DFT results

stannite copper zinc tin selenide; r2SCAN; magnitude of C_Q(Zn) 0.170 MHz; maximum zinc nuclear quadrupole resonance (NQR) frequency 0.051 MHz; Sn-site V_zz 1.22 ×10²¹ V/m²; EFG asymmetry (Sn) 0.00; Se-site V_zz 24.8 ×10²¹ V/m²; EFG asymmetry (Se) 0.41
Pd2SnSr2 in C2/c; r2SCAN; magnitude of C_Q(Pd) 194 MHz; maximum palladium nuclear quadrupole resonance (NQR) frequency 57.1 MHz; Sn-site V_zz 1.07 ×10²¹ V/m²; EFG asymmetry (Sn) 0.70
CsScP2Se3S4 in C2; r2SCAN+rVV10; magnitude of C_Q(Sc) 5.98 MHz; maximum scandium nuclear quadrupole resonance (NQR) frequency 1.25 MHz; P-site V_zz 2.57 ×10²¹ V/m²; EFG asymmetry (P) 0.20
Cl6LiNaZn2 in C2/c; r2SCAN+rVV10; magnitude of C_Q(Li) 0.090 MHz; maximum lithium nuclear quadrupole resonance (NQR) frequency 0.045 MHz; Zn-site V_zz -3.07 ×10²¹ V/m²; EFG asymmetry (Zn) 0.71; magnitude of C_Q(Zn) 9.06 MHz; maximum zinc nuclear quadrupole resonance (NQR) frequency 2.52 MHz
CoIr2MnTa2Zn2 in P-4m2; r2SCAN; magnitude of C_Q(Mn) 5.97 MHz; maximum manganese nuclear quadrupole resonance (NQR) frequency 1.79 MHz; Co-site V_zz -0.84 ×10²¹ V/m²; EFG asymmetry (Co) 0.00; magnitude of C_Q(Co) 8.53 MHz; maximum cobalt nuclear quadrupole resonance (NQR) frequency 1.83 MHz
CoVSe3 in Ama2; r2SCAN+rVV10; magnitude of C_Q(V) 6.03 MHz; maximum vanadium nuclear quadrupole resonance (NQR) frequency 1.29 MHz
ClLa2Os2 in P63/mmc; r2SCAN+rVV10; magnitude of C_Q(Cl) 0.816 MHz; maximum chlorine nuclear quadrupole resonance (NQR) frequency 0.408 MHz
Nd3BeCrS7 in P63; r2SCAN; magnitude of C_Q(Cr) 3.57 MHz; maximum chromium nuclear quadrupole resonance (NQR) frequency 1.78 MHz